Calculated properties

| formula | space group | functional | result |
|---|---|---|---|
| Li₈Ge | I4/mmm, #139 | vdW-DF-C09 | heat of formation -0.14 eV/atom |
| CdSn₃O₄ | Amm2, #38 | rVV10 | cell volume per atom 18.3 Å³ per atom |